First-principles data

Q: What does DFT-r2SCAN give for Sc2O [I41/amd]?
A: The surface energy of the lowest termination of the easiest face is 1.20 J/m² and the work function of the lowest termination of the easiest face is 3.08 eV.

Q: What does DFT-r2SCAN give for Hf4S [P2/c]?
A: The volume is 21.1 Å³/atom.

Task: estimate the DFT-r2SCAN result for Ba2Ta15O32 [R-3].
Answer: formation energy -3.01 eV/atom

Q: What does r²SCAN+rVV10, averaged at 300 K give for Mg2Ga2O5 [Ima2]?
A: The mean hole mass is 1.00 mₑ.